TaHfInC [P-3m1, trigonal], cell parameters taken from TaNbInC | GGA-PBEsol | electron-phonon resistivity at 300 K 31.9 μΩ·cm